Within HSEsol+SOC, HfZr3Pb2As2 (space group P-3m1) (P-3m1 order with 0% unlike pairs) (remark: doubtful: it includes the strain energy of another functional's geometry) is found to have an energy relative to the P3m1 order of 0.799 meV/atom.
Within vdW-DF3-opt1, ordered Hf1.5Ti0.5BiAs (space group P-3m1) (P-3m1-ordered, unlike-pair fraction 0%) (remark: doubtful: it includes the strain energy of another functional's geometry) is found to have an energy relative to the P3m1 order of 3.372 meV/atom.